Simulation summary

| compound | symmetry | system | method | result | observed |
|---|---|---|---|---|---|
| trigonal MgGeTeO$_6$ | P312, No. 149 | temperature: 300, grain: 20 | r²SCAN | maximum directional lattice thermal conductivity at 300 K from the Boltzmann transport equation with r2SCAN 15.86 W/(m K); directionally averaged lattice thermal conductivity κ$_l$ at 300 K for a monoisotopic composition (Peierls–Boltzmann equation, r2SCAN) 13.28 W/(m K); Γ$_{4ph}$/Γ$_{total}$ of heat-carrying phonons at 300 K (r2SCAN, BTE) 3.9 %; mean free path above which phonons carry half of the heat at 300 K (Boltzmann transport, r²SCAN) 42.1 nm; κ$_{lat}$ along the a axis at 300 K from the phonon Boltzmann equation in r2SCAN 15.86 W/(m K); κ$_{lat}$,b (300 K, BTE, r2SCAN) 15.86 W/(m K) | - |
| tetragonal BiThNSe$_2$ | P4/nmm, No. 129 | temperature: 300 | r²SCAN+rVV10 | maximum directional lattice thermal conductivity at 300 K from the Boltzmann transport equation with r2SCAN 5.59 W/(m K); directionally averaged lattice thermal conductivity κ$_l$ at 300 K for a monoisotopic composition (Peierls–Boltzmann equation, r2SCAN) 3.95 W/(m K); Γ$_{4ph}$/Γ$_{total}$ of heat-carrying phonons at 300 K (r2SCAN, BTE) 9.1 %; mean free path above which phonons carry half of the heat at 300 K (Boltzmann transport, r²SCAN) 9.6 nm; κ$_{lat}$ along the a axis at 300 K from the phonon Boltzmann equation in r2SCAN 5.59 W/(m K); κ$_{lat}$,b (300 K, BTE, r2SCAN) 5.59 W/(m K) | - |
| orthorhombic rubidium gold oxide (RbAuO$_2$) | Pmmm, No. 47 | temperature: 300 | r²SCAN | maximum directional lattice thermal conductivity at 300 K from the Boltzmann transport equation with r2SCAN 28.22 W/(m K); directionally averaged lattice thermal conductivity κ$_l$ at 300 K for a monoisotopic composition (Peierls–Boltzmann equation, r2SCAN) 10.99 W/(m K); Γ$_{4ph}$/Γ$_{total}$ of heat-carrying phonons at 300 K (r2SCAN, BTE) 17.6 %; mean free path above which phonons carry half of the heat at 300 K (Boltzmann transport, r²SCAN) 17.2 nm; κ$_{lat}$ along the a axis at 300 K from the phonon Boltzmann equation in r2SCAN 1.87 W/(m K); κ$_{lat}$,b (300 K, BTE, r2SCAN) 2.77 W/(m K) | - |
| Cs2PbSi | P-42c | temperature: 300 | r²SCAN | maximum directional lattice thermal conductivity at 300 K from the Boltzmann transport equation with r2SCAN 0.18 W/(m K); directionally averaged lattice thermal conductivity κ$_l$ at 300 K for a monoisotopic composition (Peierls–Boltzmann equation, r2SCAN) 0.17 W/(m K); Γ$_{4ph}$/Γ$_{total}$ of heat-carrying phonons at 300 K (r2SCAN, BTE) 10.3 %; mean free path above which phonons carry half of the heat at 300 K (Boltzmann transport, r²SCAN) 18.1 nm; κ$_{lat}$ along the a axis at 300 K from the phonon Boltzmann equation in r2SCAN 0.18 W/(m K); κ$_{lat}$,b (300 K, BTE, r2SCAN) 0.18 W/(m K) | - |
| HfGeO4 | I41/amd | temperature: 300 | r²SCAN | maximum directional lattice thermal conductivity at 300 K from the Boltzmann transport equation with r2SCAN 14.31 W/(m K); directionally averaged lattice thermal conductivity κ$_l$ at 300 K for a monoisotopic composition (Peierls–Boltzmann equation, r2SCAN) 13.02 W/(m K); Γ$_{4ph}$/Γ$_{total}$ of heat-carrying phonons at 300 K (r2SCAN, BTE) 4.2 %; mean free path above which phonons carry half of the heat at 300 K (Boltzmann transport, r²SCAN) 49.2 nm; κ$_{lat}$ along the a axis at 300 K from the phonon Boltzmann equation in r2SCAN 12.24 W/(m K); κ$_{lat}$,b (300 K, BTE, r2SCAN) 12.24 W/(m K) | - |
| tetragonal zinc antimonide (ZnSb$_2$) | P4$_1$2$_1$2, No. 92 | temperature: 300 | r²SCAN | maximum directional lattice thermal conductivity at 300 K from the Boltzmann transport equation with r2SCAN 7.09 W/(m K); directionally averaged lattice thermal conductivity κ$_l$ at 300 K for a monoisotopic composition (Peierls–Boltzmann equation, r2SCAN) 6.52 W/(m K); Γ$_{4ph}$/Γ$_{total}$ of heat-carrying phonons at 300 K (r2SCAN, BTE) 8.5 %; mean free path above which phonons carry half of the heat at 300 K (Boltzmann transport, r²SCAN) 186.6 nm; κ$_{lat}$ along the a axis at 300 K from the phonon Boltzmann equation in r2SCAN 7.09 W/(m K); κ$_{lat}$,b (300 K, BTE, r2SCAN) 7.09 W/(m K) | - |
| rhombohedral ordered CaTe$_{0.5}$Se$_{0.5}$ | R$\bar{3}$m, No. 166 | temperature: 300, grain: 20 | r²SCAN+rVV10 | maximum directional lattice thermal conductivity at 300 K from the Boltzmann transport equation with r2SCAN 7.18 W/(m K); directionally averaged lattice thermal conductivity κ$_l$ at 300 K for a monoisotopic composition (Peierls–Boltzmann equation, r2SCAN) 7.18 W/(m K); Γ$_{4ph}$/Γ$_{total}$ of heat-carrying phonons at 300 K (r2SCAN, BTE) 9.0 %; mean free path above which phonons carry half of the heat at 300 K (Boltzmann transport, r²SCAN) 34.6 nm; κ$_{lat}$ along the a axis at 300 K from the phonon Boltzmann equation in r2SCAN 6.63 W/(m K); κ$_{lat}$,b (300 K, BTE, r2SCAN) 6.63 W/(m K) | - |
| cubic lutetium carbide (Lu$_4$C$_3$) | I$\bar{4}$3d, No. 220 | temperature: 300 | r²SCAN | maximum directional lattice thermal conductivity at 300 K from the Boltzmann transport equation with r2SCAN 5.25 W/(m K); directionally averaged lattice thermal conductivity κ$_l$ at 300 K for a monoisotopic composition (Peierls–Boltzmann equation, r2SCAN) 5.28 W/(m K); Γ$_{4ph}$/Γ$_{total}$ of heat-carrying phonons at 300 K (r2SCAN, BTE) 20.8 %; mean free path above which phonons carry half of the heat at 300 K (Boltzmann transport, r²SCAN) 10.6 nm; κ$_{lat}$ along the a axis at 300 K from the phonon Boltzmann equation in r2SCAN 5.25 W/(m K); κ$_{lat}$,b (300 K, BTE, r2SCAN) 5.25 W/(m K) | - |
| trigonal barium iridium phosphide (BaIr$_2$P$_2$) | P3$_2$21, No. 154 | temperature: 300 | r²SCAN | maximum directional lattice thermal conductivity at 300 K from the Boltzmann transport equation with r2SCAN 8.40 W/(m K); directionally averaged lattice thermal conductivity κ$_l$ at 300 K for a monoisotopic composition (Peierls–Boltzmann equation, r2SCAN) 6.65 W/(m K); Γ$_{4ph}$/Γ$_{total}$ of heat-carrying phonons at 300 K (r2SCAN, BTE) 3.2 %; mean free path above which phonons carry half of the heat at 300 K (Boltzmann transport, r²SCAN) 69.7 nm; κ$_{lat}$ along the a axis at 300 K from the phonon Boltzmann equation in r2SCAN 5.69 W/(m K); κ$_{lat}$,b (300 K, BTE, r2SCAN) 5.69 W/(m K) | - |
| ZnGaON | P3m1 | temperature: 300, grain: 20 | r²SCAN | maximum directional lattice thermal conductivity at 300 K from the Boltzmann transport equation with r2SCAN 76.59 W/(m K); directionally averaged lattice thermal conductivity κ$_l$ at 300 K for a monoisotopic composition (Peierls–Boltzmann equation, r2SCAN) 77.87 W/(m K); Γ$_{4ph}$/Γ$_{total}$ of heat-carrying phonons at 300 K (r2SCAN, BTE) 7.1 %; mean free path above which phonons carry half of the heat at 300 K (Boltzmann transport, r²SCAN) 410.4 nm; κ$_{lat}$ along the a axis at 300 K from the phonon Boltzmann equation in r2SCAN 76.59 W/(m K); κ$_{lat}$,b (300 K, BTE, r2SCAN) 76.59 W/(m K) | - |
| tetragonal Cu$_2$MgGeTe$_4$ | I$\bar{4}$2m, No. 121 | temperature: 300 | r²SCAN | maximum directional lattice thermal conductivity at 300 K from the Boltzmann transport equation with r2SCAN 6.81 W/(m K); directionally averaged lattice thermal conductivity κ$_l$ at 300 K for a monoisotopic composition (Peierls–Boltzmann equation, r2SCAN) 6.51 W/(m K); Γ$_{4ph}$/Γ$_{total}$ of heat-carrying phonons at 300 K (r2SCAN, BTE) 17.1 %; mean free path above which phonons carry half of the heat at 300 K (Boltzmann transport, r²SCAN) 108.0 nm; κ$_{lat}$ along the a axis at 300 K from the phonon Boltzmann equation in r2SCAN 6.81 W/(m K); κ$_{lat}$,b (300 K, BTE, r2SCAN) 6.81 W/(m K) | - |
| tetragonal ordered Hg$_{0.25}$Cd$_{0.5}$Zn$_{0.25}$Se | P$\bar{4}$2m, No. 111 | temperature: 300 | r²SCAN+rVV10 | maximum directional lattice thermal conductivity at 300 K from the Boltzmann transport equation with r2SCAN 1.39 W/(m K); directionally averaged lattice thermal conductivity κ$_l$ at 300 K for a monoisotopic composition (Peierls–Boltzmann equation, r2SCAN) 1.31 W/(m K); four-phonon contribution to the total scattering rate of heat-carrying phonons at 300 K (dispersion-corrected r2SCAN) 35 %; mean free path above which phonons carry half of the heat at 300 K (Boltzmann transport, r²SCAN) 9.7 nm; κ$_{lat}$ along the a axis at 300 K from the phonon Boltzmann equation in r2SCAN 1.25 W/(m K); κ$_{lat}$,b (300 K, BTE, r2SCAN) 1.25 W/(m K) | - |
| monoclinic lead palladium oxide (PbPd$_3$O$_8$) | Pm, No. 6 | temperature: 300 | r²SCAN | maximum directional lattice thermal conductivity at 300 K from the Boltzmann transport equation with r2SCAN 42.58 W/(m K); directionally averaged lattice thermal conductivity κ$_l$ at 300 K for a monoisotopic composition (Peierls–Boltzmann equation, r2SCAN) 18.84 W/(m K); Γ$_{4ph}$/Γ$_{total}$ of heat-carrying phonons at 300 K (r2SCAN, BTE) 6.9 %; mean free path above which phonons carry half of the heat at 300 K (Boltzmann transport, r²SCAN) 43.7 nm; κ$_{lat}$ along the a axis at 300 K from the phonon Boltzmann equation in r2SCAN 2.61 W/(m K); κ$_{lat}$,b (300 K, BTE, r2SCAN) 42.58 W/(m K) | - |
| tetragonal Cs$_2$ZnAlAs$_2$Br | I$\bar{4}$m2, No. 119 | temperature: 300 | r²SCAN | maximum directional lattice thermal conductivity at 300 K from the Boltzmann transport equation with r2SCAN 1.91 W/(m K); directionally averaged lattice thermal conductivity κ$_l$ at 300 K for a monoisotopic composition (Peierls–Boltzmann equation, r2SCAN) 1.50 W/(m K); four-phonon contribution to the total scattering rate of heat-carrying phonons at 300 K (r2SCAN) 18 %; mean free path above which phonons carry half of the heat at 300 K (Boltzmann transport, r²SCAN) 7.3 nm; κ$_{lat}$ along the a axis at 300 K from the phonon Boltzmann equation in r2SCAN 1.91 W/(m K); κ$_{lat}$,b (300 K, BTE, r2SCAN) 1.91 W/(m K) | - |
| orthorhombic thallium bromide (TlBr$_3$) | Cccm, No. 66 | temperature: 300 | r²SCAN | maximum directional lattice thermal conductivity at 300 K from the Boltzmann transport equation with r2SCAN 0.50 W/(m K); directionally averaged lattice thermal conductivity κ$_l$ at 300 K for a monoisotopic composition (Peierls–Boltzmann equation, r2SCAN) 0.40 W/(m K); Γ$_{4ph}$/Γ$_{total}$ of heat-carrying phonons at 300 K (r2SCAN, BTE) 20.5 %; mean free path above which phonons carry half of the heat at 300 K (Boltzmann transport, r²SCAN) 9.1 nm; κ$_{lat}$ along the a axis at 300 K from the phonon Boltzmann equation in r2SCAN 0.30 W/(m K); κ$_{lat}$,b (300 K, BTE, r2SCAN) 0.41 W/(m K) | - |
| hexagonal aluminum phosphide (AlP) | P6$_3$mc, No. 186 | temperature: 300 | r²SCAN+rVV10 | maximum directional lattice thermal conductivity at 300 K from the Boltzmann transport equation with r2SCAN 90.65 W/(m K); directionally averaged lattice thermal conductivity κ$_l$ at 300 K for a monoisotopic composition (Peierls–Boltzmann equation, r2SCAN) 85.84 W/(m K); Γ$_{4ph}$/Γ$_{total}$ of heat-carrying phonons at 300 K (r2SCAN, BTE) 8.0 %; mean free path above which phonons carry half of the heat at 300 K (Boltzmann transport, r²SCAN) 234.0 nm; κ$_{lat}$ along the a axis at 300 K from the phonon Boltzmann equation in r2SCAN 90.65 W/(m K); κ$_{lat}$,b (300 K, BTE, r2SCAN) 90.65 W/(m K) | AlP (F-43m): thermal conductivity = 0.9 W/(cm K) (300 K) |
| monoclinic PbSn$_2$GeTe$_4$ | Cm, No. 8 | - | r²SCAN+rVV10 | maximum directional lattice thermal conductivity at 300 K from the Boltzmann transport equation with r2SCAN 1.03 W/(m K) | - |
| trigonal AlSiCN | P3m1, No. 156 | temperature: 300 | r²SCAN | maximum directional lattice thermal conductivity at 300 K from the Boltzmann transport equation with r2SCAN 325.60 W/(m K); directionally averaged lattice thermal conductivity κ$_l$ at 300 K for a monoisotopic composition (Peierls–Boltzmann equation, r2SCAN) 302.63 W/(m K); Γ$_{4ph}$/Γ$_{total}$ of heat-carrying phonons at 300 K (r2SCAN, BTE) 1.5 %; mean free path above which phonons carry half of the heat at 300 K (Boltzmann transport, r²SCAN) 418.7 nm; κ$_{lat}$ along the a axis at 300 K from the phonon Boltzmann equation in r2SCAN 325.60 W/(m K); κ$_{lat}$,b (300 K, BTE, r2SCAN) 325.60 W/(m K) | - |
| InAlSb2 | I-42d | temperature: 300, grain: 30 | r²SCAN+rVV10 | maximum directional lattice thermal conductivity at 300 K from the Boltzmann transport equation with r2SCAN 14.99 W/(m K); directionally averaged lattice thermal conductivity κ$_l$ at 300 K for a monoisotopic composition (Peierls–Boltzmann equation, r2SCAN) 14.58 W/(m K); Γ$_{4ph}$/Γ$_{total}$ of heat-carrying phonons at 300 K (r2SCAN, BTE) 14.9 %; mean free path above which phonons carry half of the heat at 300 K (Boltzmann transport, r²SCAN) 599.0 nm; κ$_{lat}$ along the a axis at 300 K from the phonon Boltzmann equation in r2SCAN 14.99 W/(m K); κ$_{lat}$,b (300 K, BTE, r2SCAN) 14.99 W/(m K) | - |
| chalcopyrite ZnGeAs$_2$ | - | temperature: 300 | r²SCAN | maximum directional lattice thermal conductivity at 300 K from the Boltzmann transport equation with r2SCAN 20.13 W/(m K); directionally averaged lattice thermal conductivity κ$_l$ at 300 K for a monoisotopic composition (Peierls–Boltzmann equation, r2SCAN) 20.24 W/(m K); Γ$_{4ph}$/Γ$_{total}$ of heat-carrying phonons at 300 K (r2SCAN, BTE) 8.3 %; mean free path above which phonons carry half of the heat at 300 K (Boltzmann transport, r²SCAN) 210.1 nm; κ$_{lat}$ along the a axis at 300 K from the phonon Boltzmann equation in r2SCAN 19.37 W/(m K); κ$_{lat}$,b (300 K, BTE, r2SCAN) 19.37 W/(m K) | thermal conductivity = 0.11 W/(cm K) (300 K) |
| monoclinic CuGaTeS | Cc, No. 9 | - | r²SCAN | maximum directional lattice thermal conductivity at 300 K from the Boltzmann transport equation with r2SCAN 8.98 W/(m K) | - |
| CsBi | P21/c | temperature: 300 | r²SCAN+rVV10 | maximum directional lattice thermal conductivity at 300 K from the Boltzmann transport equation with r2SCAN 0.37 W/(m K); directionally averaged lattice thermal conductivity κ$_l$ at 300 K for a monoisotopic composition (Peierls–Boltzmann equation, r2SCAN) 0.28 W/(m K); Γ$_{4ph}$/Γ$_{total}$ of heat-carrying phonons at 300 K (r2SCAN, BTE) 9.1 %; mean free path above which phonons carry half of the heat at 300 K (Boltzmann transport, r²SCAN) 10.8 nm; κ$_{lat}$ along the a axis at 300 K from the phonon Boltzmann equation in r2SCAN 0.21 W/(m K); κ$_{lat}$,b (300 K, BTE, r2SCAN) 0.37 W/(m K) | - |
| ZnIn2GeN4 | I-4 | temperature: 300, grain: 20 | r²SCAN+rVV10 | maximum directional lattice thermal conductivity at 300 K from the Boltzmann transport equation with r2SCAN 42.29 W/(m K); directionally averaged lattice thermal conductivity κ$_l$ at 300 K for a monoisotopic composition (Peierls–Boltzmann equation, r2SCAN) 43.09 W/(m K); Γ$_{4ph}$/Γ$_{total}$ of heat-carrying phonons at 300 K (r2SCAN, BTE) 4.2 %; mean free path above which phonons carry half of the heat at 300 K (Boltzmann transport, r²SCAN) 240.1 nm; κ$_{lat}$ along the a axis at 300 K from the phonon Boltzmann equation in r2SCAN 42.29 W/(m K); κ$_{lat}$,b (300 K, BTE, r2SCAN) 42.29 W/(m K) | - |
| orthorhombic ordered Ge$_{0.5}$Si$_{0.5}$N | Pna2$_1$, No. 33 | temperature: 300 | r²SCAN | maximum directional lattice thermal conductivity at 300 K from the Boltzmann transport equation with r2SCAN 73.18 W/(m K); directionally averaged lattice thermal conductivity κ$_l$ at 300 K for a monoisotopic composition (Peierls–Boltzmann equation, r2SCAN) 59.80 W/(m K); Γ$_{4ph}$/Γ$_{total}$ of heat-carrying phonons at 300 K (r2SCAN, BTE) 4.3 %; mean free path above which phonons carry half of the heat at 300 K (Boltzmann transport, r²SCAN) 298.2 nm; κ$_{lat}$ along the a axis at 300 K from the phonon Boltzmann equation in r2SCAN 73.18 W/(m K); κ$_{lat}$,b (300 K, BTE, r2SCAN) 30.15 W/(m K) | - |